HSE06-D3(BJ)//r²SCAN+rVV10 predicts that the reaction O-H* + AlMe2(OiPr) → O-AlMe(OiPr)* + CH4 (first ligand exchange) on Si(100)-(2×1), with one OH and one H on each dimer, and every OH on the same side of the row (1.18 nm² cell) (remark: r2SCAN+rVV10 missed its lab check on barriers) has an activation barrier (from the adsorbed state) of 0.78 eV, a transition-state energy (relative to the separated reactants) of -0.96 eV and a reverse barrier (from the adsorbed products) of 1.40 eV.
HSE06-D3(BJ)//r²SCAN+rVV10 predicts that the reaction O-H* + MgCp2 → O-Mg(C5H5)* + CpH (first ligand exchange) on hydroxylated m-HfO2(001) with 7.6 bridging OH groups per nm² (A = 1.06 nm² per surface cell) (remark: r2SCAN+rVV10 missed its lab check on barriers; a higher saddle may lie on the way) has an activation barrier (from the adsorbed state) of 0.39 eV, a transition-state energy (relative to the separated reactants) of -1.01 eV and a reverse barrier (from the adsorbed products) of 0.82 eV.
HSE06-D3(BJ)//r²SCAN+rVV10 gives the reaction Si-H* + WF6 → Si-WF5* + HF (ligand exchange on a hydrogen-ended surface) on 4H-SiC(0001) with one H adatom on each top-layer Si (in-plane supercell area of 0.98 nm²) (remark: not checked against measurements; a lower path may exist; on the hexagonally stacked one of this polytype's two terraces) an activation barrier (from the adsorbed state) of 2.97 eV, a transition-state energy (relative to the separated reactants) of 2.65 eV, a reverse barrier (from the adsorbed products) of 0.51 eV and an overall barrier (largest rise from any state to a later one, desorption included) of 2.97 eV.
HSE06-D3(BJ)//r²SCAN+rVV10 with a ωB97M-V cluster correction predicts that the etch step (*O)Si(OH)3 + H2O(g) + NH3(g) → *OH + NH3(g) + Si(OH)4(g) (H2O breaking the last Si-O back bond, with NH3 as the proton's relay; once the site has reacted with 2 H2O) on OH-terminated amorphous SiO2 (4.1 OH nm⁻²) (Si center with Si-O distances of 1.60, 1.61, 1.63 and 1.64 Å before reaction, 1.63 Å bond cleaved, 1.45 nm² simulation cell) (remark: r2SCAN+rVV10 missed its lab check on barriers; a higher saddle may lie on the way; one patch of a glass that a learned potential made; one site of one small amorphous model; the reference surface relaxed to a lower form; the surface is metastable, as it has a lower form) has an activation barrier (from the adsorbed state) of 1.24 eV, a transition-state energy (relative to the separated reactants) of -0.12 eV, a reverse barrier (from an intermediate) of 0.98 eV and an overall barrier (largest rise from any state to a later one, desorption included) of 2.29 eV.
r²SCAN+rVV10 predicts that the ligand transfer F* + BCl3 → Cl* + BFCl2, which hands Cl to a top Cd atom (originally bonded to 7 F) on CdF2(111) slab (surface area of 1.50 nm² per cell) (remark: this method missed its lab check on barriers; a barrierless path may exist; the saddle may be that of another motion) has an activation barrier (from the adsorbed state) of 0.17 eV, a transition-state energy (relative to the separated reactants) of -1.45 eV and a reverse barrier (from the adsorbed products) of 0.25 eV.
r²SCAN+rVV10 predicts that the reaction O-H* + O-SnMe3* → (O)2SnMe2* + CH4 (later ligand exchange; following O-H* + SnMe4 → O-SnMe3* + CH4; the grafted Sn is bonded to one O of the surface) on hydroxylated rutile SnO2(110) with 4.7 terminal OH and 4.7 μ-OH per nm² (A = 1.29 nm² per surface cell) (remark: this method missed its lab check on barriers; sensitive to the slab's thickness) has an activation barrier of 1.14 eV and a reverse barrier (from the adsorbed products) of 1.50 eV.
HSE06-D3(BJ)//r²SCAN+rVV10 predicts that the reaction H2O(g) → OH* + H* (dissociative adsorption; OH goes to the In atom and H to the P atom) at two bonded surface atoms (bare In and bare P) on bare InP(111)A-(2×2) (A = 1.80 nm² per surface cell) (remark: r2SCAN+rVV10 missed its lab check on barriers) has an activation barrier (from the adsorbed state) of 1.21 eV, a transition-state energy (relative to the separated reactants) of 0.72 eV and a reverse barrier of 0.96 eV.
RPBE//r²SCAN+rVV10 gives the reaction O-H* + SiMe3(NMe2) → O-SiMe3* + HNMe2 (first ligand exchange) on amorphous InGaZnO4 with 6.9 OH per nm² (1.16 nm² cell) (remark: r2SCAN+rVV10 missed its lab check on barriers; one patch of a glass that a learned potential made) an activation barrier (largest rise from a minimum to a saddle) of 0.69 eV, a transition-state energy (relative to the separated reactants) of 1.08 eV and a reverse barrier (largest rise from a minimum to a saddle) of 1.36 eV.
rev-vdW-DF2//r²SCAN+rVV10 gives the reaction N-AlMeCl* + NH2 → N-AlCl(NH2)* + Me (ligand's substitution by a radical; following N-H* + AlMe2Cl → N-AlMeCl* + CH4; the grafted Al is bonded to one N and one NH2 of the surface) on AlN(10-10), with one NH2 on each top Al and one H on each top N (0.93 nm² cell) (remark: not checked against measurements) an activation barrier (from the adsorbed state) of 0.70 eV, a transition-state energy (relative to the separated reactants) of 0.49 eV and a reverse barrier (from the adsorbed products) of 1.84 eV.
rev-vdW-DF2//r²SCAN+rVV10 predicts that the ligand transfer F* + Zn(CH3)2 → CH3* + ZnF(CH3), which hands CH3 to a top In atom (originally bonded to 3 O and 3 F) on fluorinated bixbyite In2O3(111) with 3.4 F/nm² (surface area of 1.78 nm² per cell) (remark: r2SCAN+rVV10 missed its lab check on barriers; a higher saddle may lie on the way; the barrier may be largely the molecule's release from another site; the reagent may bind far more strongly at the surface's O) has an activation barrier (from the adsorbed state) of 1.01 eV and an overall barrier (largest rise from any state to a later one, desorption included) of 1.32 eV.
HSE06-D3(BJ)//r²SCAN+rVV10 predicts that the reaction O-Sn(tBu)(NMe2)2* + H2O → O-Sn(tBu)(NMe2)(OH)* + HNMe2 (co-reactant's ligand exchange; following O-H* + Sn(tBu)(NMe2)3 → O-Sn(tBu)(NMe2)2* + HNMe2; the grafted Sn is bonded to one O and one OH of the surface) on hydroxylated β-Ga2O3(010) with 5.8 terminal and 5.8 bridging OH/nm² (A = 1.37 nm² per surface cell) (remark: r2SCAN+rVV10 missed its lab check on barriers; a higher saddle may lie on the way; a lower path may exist; the barrier may be largely the molecule's release from another site) has an activation barrier (from the adsorbed state) of 1.03 eV, a transition-state energy (relative to the separated reactants) of 0.30 eV and a reverse barrier (from the adsorbed products) of 0.39 eV.
r²SCAN+rVV10 gives the reaction H2S(g) → SH* + H* (dissociative adsorption) at neighbouring atoms of two dimers in one row (bare Ge and bare Ge) on bare germanium (001) wafer surface, 2×1 reconstructed (A = 2.56 nm² per surface cell) (remark: this method missed its lab check on barriers) an activation barrier (from the adsorbed state) of 0.21 eV, a transition-state energy (relative to the separated reactants) of -0.58 eV and a reverse barrier of 0.94 eV.
RPBE//r²SCAN+rVV10 predicts that the reaction O-Zr(C5H5)(NMe2)2* → O-ZrH(C5H5)(NMe2)* + MeN=CH2 (β-hydride elimination; following O-H* + ZrCp(NMe2)3 → O-Zr(C5H5)(NMe2)2* + HNMe2; the grafted Zr is bonded to two O of the surface) on hydroxylated m-ZrO2(-111) with 4.5 bridging OH groups per nm² (A = 1.33 nm² per surface cell) (remark: not checked against measurements; a lower path may exist; the saddle may be that of another motion) has an activation barrier of 1.89 eV and a reverse barrier (from the adsorbed products) of 1.15 eV.
rev-vdW-DF2//r²SCAN+rVV10 gives the ligand transfer F* + SiBr4 → Br* + SiFBr3, which hands Br to a top Li atom (originally bonded to 5 F) on LiF(100) (1.18 nm² cell) (remark: r2SCAN+rVV10 missed its lab check on barriers; the saddle may be that of another motion) an activation barrier (from the adsorbed state) of 0.93 eV, a transition-state energy (relative to the separated reactants) of 0.59 eV, a reverse barrier (from the adsorbed products) of 1.04 eV and an overall barrier (largest rise from any state to a later one, desorption included) of 0.93 eV.
rev-vdW-DF2 on r²SCAN+rVV10 geometries gives the reaction Si-O + NH3 → Si-NH2 + H-O of one molecule with one Si-O bond in amorphous phase of CaMgSi2O6 (one typical bond, r(Si–O) = 1.68 Å, CN(attacked Si) = 4 O, CN(leaving O) = 2 Si + 1 Ca, θ at O = 89°, 124° relative to the bond) (remark: barely checked against measurements; a learned potential made the glass; other bonds change too; probably about 0.2 eV too low, to judge by coupled cluster on molecules; the search is unsure in glasses with a metal; the highest of 2 saddles; includes the molecule's move from another atom, where it may react more easily) an activation barrier (from the molecule's lowest state beside the bond) of 0.49 eV.
r²SCAN+rVV10 predicts that the reaction O-H* + ZnEt2 → O-ZnEt* + C2H6 (first ligand exchange) on hydroxylated MgO(111), with 13.1 bridging OH per nm² (0.91 nm² cell) (remark: this method missed its lab check on barriers) has an activation barrier (from the adsorbed state) of 0.70 eV, a transition-state energy (relative to the separated reactants) of -0.05 eV, a reverse barrier (from the adsorbed products) of 1.65 eV and an overall barrier (largest rise from any state to a later one, desorption included) of 0.70 eV.
RPBE//r²SCAN+rVV10 gives the reaction Sb(CH3)3(g) → Sb(CH3)2* + CH3* (dissociative adsorption) at the two atoms of one dimer (bare As and bare As) on clean InAs(001)-β2(2×4) (the dimer is a top one, 2.96 nm² cell) (remark: r2SCAN+rVV10 missed its lab check on barriers; a higher saddle may lie on the way; the adsorbed state is at another site; the saddle covers only part of the step) an activation barrier (from the adsorbed state) of 2.18 eV.
r²SCAN+rVV10 predicts that the reaction O-H* + (O)2Si(OEt)2* → (O)3Si(OEt)* + EtOH (later ligand exchange; following O-H* + Si(OEt)4 → O-Si(OEt)3* + EtOH and then O-H* + O-Si(OEt)3* → (O)2Si(OEt)2* + EtOH; the grafted Si is bonded to two O of the surface) on hydroxylated α-Al2O3(0001), with 15.3 bridging OH per nm² (in-plane supercell area of 1.37 nm²) (remark: this method missed its lab check on barriers) has an activation barrier of 1.22 eV and a reverse barrier (from the adsorbed products) of 0.61 eV.
RPBE//r²SCAN+rVV10 predicts that the reaction In (adatom) + Si (top layer) → In (top layer) + Si (adatom) (an adatom's exchange into the top layer) on clean Si(001)-2×1, strained by −3.0% in its plane (2.22 nm² cell) (remark: not checked against measurements) has an activation barrier (largest rise from a minimum to a saddle) of 1.56 eV and a reverse barrier (largest rise from a minimum to a saddle) of 0.46 eV.
rev-vdW-DF2//r²SCAN+rVV10 predicts that the reaction N-SiH2(NHtBu)* + H → N-SiH(NHtBu)* + H2 (hydrogen abstraction by a radical; following N-H* + SiH2(NHtBu)2 → N-SiH2(NHtBu)* + tBuNH2; the grafted Si is bonded to one NH of the surface) on (0001) face of β-Si3N4 bearing 6.0 NH2 and 6.0 NH per 100 Å² (in-plane supercell area of 1.50 nm²) (remark: not checked against measurements) has an activation barrier (from the adsorbed state) of 0.05 eV, a transition-state energy (relative to the separated reactants) of -0.11 eV, a reverse barrier (from the adsorbed products) of 0.71 eV and an overall barrier (largest rise from any state to a later one, desorption included) of 0.06 eV.
HSE06-D3(BJ)//r²SCAN+rVV10 predicts that the etch step *Cu + *OH + HCl(g) → *Cu-Cl + H2O(g) (HCl turning OH into H2O; once the site has reacted with 1 HCl) on bare Cu2O(111) (1.24 nm² cell) (remark: not checked against measurements; a barrierless path may exist; a higher saddle may lie on the way; other bonds change too; the saddle covers only a later part of the step; the surface is metastable, as it has a lower form) has an activation barrier (from the adsorbed state) of 0.01 eV, a transition-state energy (relative to the separated reactants) of -0.53 eV and an overall barrier (largest rise from any state to a later one, desorption included) of 0.45 eV.
rev-vdW-DF2//r²SCAN+rVV10 predicts that the reaction WF6 → WF5* + F* (dissociative adsorption) on monolayer MoS2, with one top S in 16 missing (A = 1.40 nm² per surface cell) (remark: r2SCAN+rVV10 missed its lab check on barriers; the saddle covers only part of the step) has an activation barrier (from the adsorbed state) of 1.37 eV, a transition-state energy (relative to the separated reactants) of 1.10 eV, a reverse barrier of 0.45 eV and an overall barrier (largest rise from any state to a later one) of 1.37 eV.
rev-vdW-DF2 on r²SCAN+rVV10 geometries predicts that the reaction Ge-Ge + NH3 → Ge-NH2 + H-Ge of one molecule with one Ge-Ge bond in amorphous GeSe (at one 2.64 Å bond picked as typical, with the attacked Ge bonded to 2 Se and 1 Ge, and the leaving Ge to 2 Se and 2 Ge at angles of 109°, 111° and 131° to the bond) (remark: barely checked against measurements; a learned potential made the glass; other bonds change too; probably about 0.2 eV too low, to judge by coupled cluster on molecules) has an activation barrier (from the molecule's lowest state beside the bond) of 1.85 eV.
PBE0-D3(BJ) on r²SCAN+rVV10 geometries predicts that the reaction Si-O + HCl → Si-Cl + H-O of one molecule with one Si-O bond in amorphous phase of HfSiO4 (at a typical Si–O–Si linkage of 138°, breaking bond 1.62 Å, target Si bonded to 4 O, leaving O to 2 Si) (remark: barely checked against measurements; a learned potential made the glass; other bonds change too; probably about 0.2 eV too low, to judge by coupled cluster on molecules; the search is unsure in glasses with a metal; includes the molecule's move from another atom, where it may react more easily; the attacked bond doesn't fully break) has an activation barrier (from the molecule's lowest state beside the bond) of 0.90 eV.